V2MoRu in Fm-3m, neutral molybdenum on the ruthenium site (Mo_Ru), 32-atom cell by LDA → density of states within about 0.4 eV of the Fermi level 0.624 states/eV per atom
CoPtNi(100) in P4/nmm, 3.9 Å film by PBEsol (remark: doubtful) → density of states within about 0.2 eV of the Fermi level 1.406 states/eV per atom, spin polarisation near the Fermi level -59.05 %, largest spin moment on one atom 1.939 μB